Simulation summary

compound, symmetry, system, experimental value, method, remark, result
AlN₂Sc, P3m1, -1.5% strain applied along the [112̄0] axis, -, PBEsol, -, "lowest optical phonon frequency at Γ (imaginary shown as negative) 199.2 1/cm; average lattice thermal conductivity at 300 K 70.88 W m-1 K-1; κL perpendicular to c at 300 K 77.58 W m-1 K-1; lattice thermal conductivity κL along c at 300 K 57.48 W m-1 K-1; isotopically pure lattice thermal conductivity κ_pure at 300 K, averaged over x, y and z 70.92 W m-1 K-1"
KNa₂Sc₃Se₆, Cm, -, -, r2SCAN, -, "theoretical direct gap Eg,dir 2.245 eV"
SbSc₂Te, R3m, -, -, PBEsol+SOC, -, theoretical band gap 0.00 eV
C₄Hf₂NbTa, P2/m, -, -, PBEsol, -, bulk modulus B 291 GPa
AgCa₂Zn, P4/mmm, -, -, r2SCAN, -, V/N 24.7 Å³/atom
wurtzite BeTe, P6₃mc, at p = 1 GPa, BeTe (F-43m) at ambient pressure: smallest direct gap = 4.1 eV (298 K), PBEsol, -, "theoretical direct gap Eg,dir 2.774 eV"
KCa2Cd2As3, R-3m, -, -, SevenNet-l3i5 (machine-learned potential), -, formation energy per atom -0.70 eV atom⁻¹
TiSn3S6Se2, C2/m, -, -, PBEsol, -, lowest optical phonon frequency at Γ (imaginary shown as negative) -73.93 1/cm
MgTe₆Zn₅, P3m1, "(101̄0) biaxial strain, ε∥ = +1.6%, ε⊥ = 0", -, LDA, -, theoretical band gap 0.87 eV
Ca₂Cd₃Se₄Te, Cm, -, -, r2SCAN, -, formation energy per atom -1.24 eV atom⁻¹
PtRu₂, P6̄2m, -, -, MACE-MPA-0 (machine-learned potential), -, formation energy per atom 0.05 eV atom⁻¹
CuLaNi₄, F4̄3m, -, "CuLaNi4 (P6/mmm): formation enthalpy = -34.2 kcal/mol, or -0.247 eV/atom (298 K, aluminum solution calorimetry)", HSE06, -, formation energy per atom -0.11 eV atom⁻¹
AlNbO4, Cmmm, +3% uniaxial strain along [100], -, HSE06, -, V/N 10.5 Å³/atom
Al₂As₃In₂Sb, R3m, -, -, HSE06, -, theoretical band gap 0.23 eV
MgSe₂Zn, Pna2₁, -, -, HSE06, -, S-wave velocity of the polycrystalline material 2.275 km/s; Debye temperature ΘD from the average sound velocity 260.4 K
As₂F₈KRb, C2, -, -, PBEsol, -, S-wave velocity of the polycrystalline material 1.323 km/s; Debye temperature ΘD from the average sound velocity 168.3 K
AsGaN₃Sc₃, P3m1, -, -, HSE12s, doubtful: the gap is so narrow that the bands may be inverted, hole effective mass mh* harmonically averaged over directions 0.697 m₀
CuNiP₂, P3̄m1, -, -, PBEsol, -, "C13 82.05 GPa; C33 274.1 GPa; C44 37.69 GPa; ν_VRH 0.367; speed of sound (longitudinal, polycrystalline) 5.960 km/s; S-wave velocity of the polycrystalline material 2.728 km/s"
SbSc₂Se, P4/mmm, -, -, PBEsol, without LO-TO splitting, top zone-centre optical mode 267 1/cm
O₄SiSn, I4₁/a, -, -, rigid-ion Morse (force field), -, V/N 10.1 Å³/atom
Al₄InN₂Sb₃, R3m, -, -, PET-OMat-S (machine-learned potential), -, C11 -43.64 GPa; C12 158.2 GPa; C13 43.00 GPa; C33 129.1 GPa; C44 20.72 GPa
Al₂Ba₂Se₅, P3̄m1, -, -, DD-r2SCANH, -, "theoretical direct gap Eg,dir 3.264 eV"
Br₆CsHgLa, P312, at p = 1 GPa, -, evGW0@r2SCAN, -, theoretical band gap 4.37 eV
NbSbZr, I4/mmm, +2% (100) biaxial strain, -, r2SCAN, without LO-TO splitting, top zone-centre optical mode 239 1/cm
Hf₃S₂Zr, P3̄m1, -, -, optPBE-vdW, -, density of electronic states g(E) within roughly 0.4 eV on either side of the Fermi level 0.344 states/eV per atom; formation energy referenced to the P3̄m1 phases of Zr₂S and Hf₂S 0.349 meV per atom
Ir₂O₈RuV, Immm, -, -, r2SCAN, -, lowest optical phonon frequency at Γ (imaginary shown as negative) 172.3 1/cm
Ir₂NiPt, I4̄m2, +0.75% (001) biaxial strain, -, PET-OMat-S (machine-learned potential), -, ΔE vs. the undeformed cell 1.927 meV per atom; mean in-plane normal stress in the tension-positive convention 2.914 GPa
AlIn₂N₄Y, Cmmm, -, -, r2SCAN, -, V/N 12.0 Å³/atom
BrCaPSr, R3m, -, -, HSE06, -, "theoretical direct gap Eg,dir 2.540 eV; hole effective mass mh* harmonically averaged over directions 0.733 m₀"
AlNaS₂, I4̄m2, -, -, PBEsol, -, formation energy per atom -1.16 eV atom⁻¹
MoV, Imma, lattice fixed to that of NbMo, -, r2SCAN, -, lowest optical phonon frequency at Γ (imaginary shown as negative) 159.3 1/cm; total EPC strength λ 0.453; 300 K electron mean free path 5.504 nm
Ta₃W₅, Im3̄m, -, -, r2SCAN+SOC, -, density of electronic states g(E) within roughly 0.2 eV on either side of the Fermi level 0.458 states/eV per atom